DFT results

compound; space group; functional; result
double perovskite Sr₂ZnUO₆; -; r2SCAN meta-GGA; "mean Bader charge (Sr) 1.63 e; mean Bader charge (Zn) 1.39 e; mean Bader charge (U) 2.88 e; mean Bader charge (O) -1.26 e"
Mg3Ag4; I4/mmm; r2SCAN meta-GGA; volume 18.2 Å³ per atom
Rh₆ZnP₄; P6̄m2; r2SCAN meta-GGA; "permittivity at 633 nm (ε1) 7.6; permittivity at 633 nm (ε2) 18"
TmRu₄B₄; I4₁/acd; r2SCAN meta-GGA; "electrons per atom (filled shells, Tm 5d) 1.9; band centre from the Fermi level (filled shells, Tm 5d) -3.02 eV; electrons per atom (filled shells, Ru 4d) 7.2; band centre from the Fermi level (filled shells, Ru 4d) -2.87 eV; electrons per atom (filled shells, B 2p) 2.4; band centre from the Fermi level (filled shells, B 2p) -4.31 eV"
K₂Cu₃(SeO₃)₄; P1̄; r2SCAN meta-GGA; "nearest neighbours (Se–O) 1.65 Å; nearest neighbours (Cu–O) 1.92 Å; nearest neighbours (K–O) 2.74 Å"
C2H2Cu3I2N3; P2/c; r2SCAN+rVV10; "energy above hull 155 meV/atom; cohesive energy 4.18 eV/atom; density 4.33 g/cm³; formation energy with spin-orbit coupling -0.023 eV/atom"
Ba₃SrN₂F₂; Cm; r2SCAN meta-GGA; "mean Bader basin volume (Ba) 27.1 Å³; mean Bader basin volume (Sr) 18.6 Å³; mean Bader basin volume (N) 20.5 Å³; mean Bader basin volume (F) 17.0 Å³"
Ba₃Al₄O₉; P1̄; HSE06 hybrid DFT; calculated band gap 5.42 eV
PdAgZn₅; Imma; r2SCAN meta-GGA; "mean Bader charge (Pd) -0.71 e; mean Bader charge (Ag) -0.24 e; mean Bader charge (Zn) 0.19 e"
Cs₂Hf₂O₅; C2/m; r2SCAN meta-GGA; "nearest neighbours (Hf–O) 1.87 Å; nearest neighbours (Cs–O) 2.99 Å"
CuIr₅S₈; F4̄3m; HSE06 hybrid DFT; calculated gap of one spin 0.90 eV
Hf₂VMn₃; R3̄m; r2SCAN meta-GGA; "electrons per atom (filled shells, Hf 5d) 3.2; band centre from the Fermi level (filled shells, Hf 5d) -1.86 eV; electrons per atom (filled shells, V 3d) 3.9; band centre from the Fermi level (filled shells, V 3d) -1.81 eV; electrons per atom (filled shells, Mn 3d) 5.8; band centre from the Fermi level (filled shells, Mn 3d) -2.12 eV"
Ba₄Sb₆O₁₉; I23; r2SCAN meta-GGA; "mean Bader charge (Ba) 1.63 e; mean Bader charge (Sb) 3.07 e; mean Bader charge (O) -1.31 e"
Y₂SbO₂; I4/mmm; r2SCAN meta-GGA; volume 19.6 Å³ per atom
NaSrPuCl6; P-31c; r2SCAN+rVV10; volume 29.2 Å³ per atom
La₂Pd₄Sn₃Bi; P4̄m2; r2SCAN meta-GGA; "absorption of a small sphere in water (400 to 700 nm) 23 μm²/μm³; absorption of a small sphere in water (700 to 1350 nm) 7.2 μm²/μm³"